Formula	Symmetry	System	Method	Remark	ΔE<sub>sub</sub> [eV]
trigonal TaTiSi	P31m, trigonal	antimony on the silicon site (6-fold site), 1 out of 9	DFT-LDA	doubtful: it includes the strain energy of another functional's geometry	2.2
double perovskite YBa<sub>2</sub>SbO<sub>6</sub>	Fm-3m, cubic	molybdenum on the antimony site, 1 out of 4	DFT-LDA	doubtful: it includes the strain energy of another functional's geometry	-2.1
tetragonal PtIrScMg	P4mm, tetragonal	cadmium on the magnesium site, 1 out of 8	HSE06 hybrid DFT	-	1.1
YNi4Zn8	C2/m	Pd substituting for Ni, 1 in 8	HSE06 hybrid DFT	-	-0.8
K2WO3S	P-1	Sb substituting for S, 1 in 4	HSE06 hybrid DFT	-	3.4
CuAlTe2	I-42d	Ga substituting for Cu, 1 in 10	HSE06 hybrid DFT	-	1.6
Co2HfSi2	I4/mmm	In substituting for Si, 1 in 10	HSE06 hybrid DFT	-	3.3
monoclinic Zr<sub>3</sub>HfSe<sub>6</sub>Te<sub>2</sub>	Cm, monoclinic	chlorine on the selenium site (site 4 of 6), 1 out of 24	HSE06+D3(BJ)	doubtful: it includes the strain energy of another functional's geometry	-0.2
hexagonal In<sub>3</sub>Rh<sub>2</sub>Ti<sub>3</sub>	P-62m, hexagonal	hafnium on the titanium site, 1 out of 9	vdW-DF-cx	doubtful: it includes the strain energy of another functional's geometry	-0.1
rhombohedral InGaZnO<sub>4</sub> (IGZO)	R3m, rhombohedral	lead on the indium site, 1 out of 4	DFT (PBEsol)	-	2.3
PtS	P42/m	I substituting for S, 1 in 16	HSE06 hybrid DFT	-	2.6
monoclinic GeSiN<sub>2</sub>O	Pc, monoclinic	phosphorus on the nitrogen site (site 1 of 4), 1 out of 16	HSE06 hybrid DFT	-	3.6
rhombohedral Al<sub>7</sub>P<sub>3</sub>As<sub>4</sub>	R3m, rhombohedral	germanium on the aluminum site (site 2 of 7), 1 out of 21	optB88-vdW	doubtful: it includes the strain energy of another functional's geometry	2.2
TiRhP	P31m	As substituting for P (next to 6 Rh and 3 Ti), 1 in 9	OFR2	-	0.8
trigonal Ga<sub>3</sub>In<sub>3</sub>P<sub>2</sub>As<sub>4</sub>	P3m1, trigonal	cadmium on the indium site (next to 4 P), 1 out of 9	DFT-LDA	doubtful: it includes the strain energy of another functional's geometry	0.9
hexagonal SnPt<sub>2</sub>Sc	P6<sub>3</sub>/mmc, hexagonal	zinc on the tin site, 1 out of 8	r2SCAN meta-GGA	doubtful	0.3
rhombohedral BiInTe<sub>2</sub>	R3m, rhombohedral	cadmium on the indium site, 1 out of 7	rMS-RPBEl	doubtful: it includes the strain energy of another functional's geometry	0.4
LiNbO3-type zinc metatitanate	R3c, rhombohedral	tantalum on the titanium site, 1 out of 14	SevenNet-0 (machine-learned potential)	-	0.2
cubic CoRuV<sub>6</sub>	Pm-3, cubic	iridium on the cobalt site, 1 out of 4	DFT-LDA	doubtful: it includes the strain energy of another functional's geometry	-1.2
GdAgCu4	F-43m	Mn substituting for Cu, 1 in 16	optPBE-vdW	doubtful: it includes the strain energy of another functional's geometry	0.6
AuSiAs	P1	Bi substituting for Si (site 2 of 2), 1 in 12	HSE06 hybrid DFT	-	1.3
wolframite-type scandium tantalate	-	hydrogen on the oxygen site (next to 2 Sc and 1 Ta), 1 out of 16	MACE-MPA-0 (machine-learned potential)	-	4.8
MgAl6HfN8	C2/m	Ga substituting for Al (site 1 of 3), 1 in 12	DFT (PBEsol)	-	2.5
tetragonal TaTi<sub>2</sub>Sb	P4<sub>2</sub>/mmc, tetragonal	niobium on the tantalum site, 1 out of 8	DFT (PBEsol)	-	-0.3
monoclinic Ag<sub>6</sub>YMg	C2/m, monoclinic	tantalum on the yttrium site, 1 out of 4	MACE-MPA-0 (machine-learned potential)	-	2.8
wurtz-kesterite ZnLi<sub>2</sub>GeSe<sub>4</sub>	-	antimony on the selenium site (site 3 of 4), 1 out of 16	DFT-LDA	doubtful: it includes the strain energy of another functional's geometry	2.4
stannite SnHgCu<sub>2</sub>Se<sub>4</sub>	-	platinum on the tin site, 1 out of 4	r2SCAN meta-GGA	-	1.6
wurtz-stannite CdCu<sub>2</sub>SiSe<sub>4</sub>	-	carbon on the selenium site (site 2 of 3), 1 out of 16	HSE06 hybrid DFT	doubtful: it includes the strain energy of another functional's geometry	4.5
cubic InNbTi<sub>2</sub>	Fm-3m, cubic	zirconium on the titanium site, 1 out of 16	HSE06 hybrid DFT	-	0.2
α-tungsten trioxide	P4/nmm, tetragonal	gallium on the tungsten site, 1 out of 8	LAK	doubtful: it includes the strain energy of another functional's geometry	8.2
SrSc2TiO6	Pmn21	K substituting for Sr, 1 in 4	r2SCAN meta-GGA	-	4.6
orthorhombic Cu<sub>2</sub>LaSb<sub>2</sub>Se<sub>2</sub>O<sub>4</sub>	Fmmm, orthorhombic	nickel on the copper site, 1 out of 6	r2SCAN meta-GGA	doubtful: it includes the strain energy of another functional's geometry	0.1